At the DFT-HSE06 level, Ge$_3$Y (Pm-3m, #221) shows a min. optical phonon freq. at Γ (imag. as negative) of -27.58 cm-1.
At the PET-MAD-S 1.6+D3(BJ) (machine-learned potential) level, ZnBiInS4 (Imma) shows a min. optical phonon freq. at Γ (imag. as negative) of 31.70 cm-1, a lattice thermal conductivity at 300 K, averaged over x, y and z of 2.684 W/(m·K) and an average lattice thermal conductivity of the isotopically pure crystal at 300 K of 2.689 W/(m·K).
At the PET-OMat-S+D3(BJ) (machine-learned potential) level, Hf$_2$S$_2$Se$_4$Zr (C2/m, #12) ((001) plane strained biaxially by -1%) shows a min. optical phonon freq. at Γ (imag. as negative) of 57.32 cm-1.
According to DFT-r2SCAN, CuGaHg$_2$Te$_4$ (Cm, #8) (cell parameters taken from CuHg$_2$InTe$_4$) has a min. optical phonon freq. at Γ (imag. as negative) of 21.69 cm-1.
According to DFT-PBEsol, Ba$_2$O$_7$Ta$_2$ (Cmcm, #63) (P = 20 GPa) has a min. optical phonon freq. at Γ (imag. as negative) of 42.97 cm-1, an average ε$_∞$ of 5.110 and an isotropically averaged refractive index n(λ → ∞) of 2.260.
According to DFT-HSE06, La2CdSi (Pmmm) has a min. optical phonon freq. at Γ (imag. as negative) of 60.75 cm-1.
At the DFT-r2SCAN level, Pb$_3$O$_4$ (lead tetroxide) (Pbam, #55) (+1.5% equibiaxial strain in (100), other strain components zero) shows a min. optical phonon freq. at Γ (imag. as negative) of 30.53 cm-1, an average ε$_∞$ of 5.818 and an isotropically averaged refractive index n(λ → ∞) of 2.412. Experiment gives unstrained Pb3O4 (P42/mbc) a refractive index of 2.4 (pigment, visible light).
According to optB88-vdW, PbTi$_3$ (P6$_3$/mmc, #194) has a min. optical phonon freq. at Γ (imag. as negative) of 57.25 cm-1.
According to DFT-HSE06, SrMgAu2Si2 (P-3m1) has a min. optical phonon freq. at Γ (imag. as negative) of 59.55 cm-1.
At the vdW-DF2 level, SrPdH4 (Immm) (+3% shear strain between [001] and [100]) shows a min. optical phonon freq. at Γ (imag. as negative) of 91.53 cm-1.
According to DFT (LDA), MoSe$_2$ (molybdenum diselenide) (R-3m, #166) has a min. optical phonon freq. at Γ (imag. as negative) of 160.1 cm-1.
At the PET-OMat-S (machine-learned potential) level, AgLa$_3$Mg$_2$ (P4/mmm, #123) shows a min. optical phonon freq. at Γ (imag. as negative) of 54.78 cm-1.
At the DFT-r2SCAN level, CdHg$_3$MgS$_5$ (R3m, #160) ((10-10) plane strained biaxially by -1.5%) shows a min. optical phonon freq. at Γ (imag. as negative) of 17.96 cm-1.
According to DFT-r2SCAN, CoFeGaV (F-43m, #216) ((001) plane strained biaxially by -0.8%) has a min. optical phonon freq. at Γ (imag. as negative) of 211.6 cm-1.
At the DFT-PBEsol level, NaO$_9$Rb$_2$Ta$_3$ (P-3m1, #164) shows a min. optical phonon freq. at Γ (imag. as negative) of -62.23 cm-1, an average ε$_∞$ of 5.557, an isotropically averaged refractive index n(λ → ∞) of 2.357 and a linear birefringence (e-ray index minus o-ray index) of -0.002.
At the DFT-PBEsol level, CoHfNiSi$_3$ (R3m, #160) ((0001) plane strained biaxially by +1%) shows a min. optical phonon freq. at Γ (imag. as negative) of 106.4 cm-1.